r2SCAN run on TlNiO3 in Pnma, (001) surface, 5.2 Å film finished: surface energy σ = 1.01 J m⁻²
r2SCAN run on rhombohedral CsHSe(112̄0) slab in R3m, no. 160, 16.8-Å-thick slab finished: surface energy σ = 0.17 J m⁻²
HISS+SOC run on orthorhombic Nb₃N(001) slab in Pnma, no. 62, 8.1-Å-thick slab (remark: doubtful: it includes the strain energy of another functional's geometry) finished: surface energy σ = 3.01 J m⁻²
r2SCAN run on trigonal SrHfB₂C₂(112̄0) slab in P3̄m1, no. 164, 5.9-Å-thick slab finished: surface energy σ = 1.07 J m⁻²
PET-OMat-S (machine-learned potential) run on monoclinic Y₈C₄Bi(110) slab in C2/m, no. 12, 6.9-Å-thick slab finished: surface energy σ = 0.94 J m⁻²
r2SCAN run on Sb2Se3 in P21/m, (010) surface, 6.0 Å film finished: surface energy σ = 0.32 J m⁻²
LDA run on tetragonal BaFe₂Si₂(101) slab in I4/mmm, no. 139, 3.8-Å-thick slab (remark: doubtful: it includes the strain energy of another functional's geometry) finished: surface energy σ = 1.74 J m⁻²
LDA run on trigonal Cd₅ZnTe₆(101̄0) slab in P31m, no. 157, 20.4-Å-thick slab (remark: doubtful: it includes the strain energy of another functional's geometry) finished: surface energy σ = 0.35 J m⁻²
PBEsol run on monoclinic BaSr₄Ca₈(110) slab in C2/m, no. 12, 15.5-Å-thick slab finished: surface energy σ = 0.53 J m⁻²
HISS run on tetragonal SrLa₄Ag₅(110) slab in P4/mmm, no. 123, 5.3-Å-thick slab (remark: doubtful: it includes the strain energy of another functional's geometry) finished: surface energy σ = 0.75 J m⁻²
r2SCAN run on NiAs-type aluminum phosphide(101̄0) slab, 18.6-Å-thick slab finished: surface energy σ = 1.18 J m⁻²
PET-OMat-S (machine-learned potential) run on orthorhombic Nb₃Mo₂Ru(010) slab in Cmmm, no. 65, 20.2-Å-thick slab finished: surface energy σ = 2.42 J m⁻²
HSEsol run on rhombohedral KClF₂(112̄0) slab in R3̄m, no. 166, 10.8-Å-thick slab (remark: doubtful: it includes the strain energy of another functional's geometry) finished: surface energy σ = 0.15 J m⁻²
LDA run on tetragonal TbAgTe₂(100) slab in P4̄2₁m, no. 113, 6.9-Å-thick slab (remark: not the ground state; doubtful: it includes the strain energy of another functional's geometry) finished: surface energy σ = 0.54 J m⁻²
r2SCAN run on orthorhombic ZnGaSnSb₃(010) slab in Imm2, no. 44, 8.9-Å-thick slab (remark: doubtful: it includes the strain energy of another functional's geometry) finished: surface energy σ = 0.59 J m⁻²
HSE06 run on orthorhombic Cs₂PdAuO₄(010) slab in Amm2, no. 38, 10.4-Å-thick slab (remark: doubtful: it includes the strain energy of another functional's geometry) finished: surface energy σ = 0.14 J m⁻²
PET-OMat-S (machine-learned potential) run on orthorhombic Au₂ZnAl₂(010) slab in Pmmn, no. 59, 6.5-Å-thick slab finished: surface energy σ = 0.88 J m⁻²
LDA run on hexagonal Sc₃Pt₂Ga₃(101̄0) slab in P6̄2m, no. 189, 18.3-Å-thick slab (remark: doubtful: it includes the strain energy of another functional's geometry) finished: surface energy σ = 1.83 J m⁻²
EAM (force field) run on Co2Ag in P-3m1, (10-10) surface, 6.8 Å film finished: surface energy σ = 1.29 J m⁻²
r2SCAN run on orthorhombic La₃Ni₃Ge₂(001) slab in Cmcm, no. 63, 7.9-Å-thick slab finished: surface energy σ = 1.16 J m⁻²
PBEsol run on tetragonal Sc₃MnNi₂(110) slab in P4/mmm, no. 123, 6.6-Å-thick slab finished: surface energy σ = 1.55 J m⁻²
MACE-MPA-0 (machine-learned potential) run on cubic CaPtPdIn(110) slab in F4̄3m, no. 216, 9.4-Å-thick slab finished: surface energy σ = 0.61 J m⁻²
HSE06 run on cubic Fr₂Se(110) slab in Fm3̄m, no. 225, 6.0-Å-thick slab finished: surface energy σ = 0.14 J m⁻²
r2SCAN run on ScTi3 in Pmmn, (001) surface, 5.2 Å film finished: surface energy σ = 1.69 J m⁻²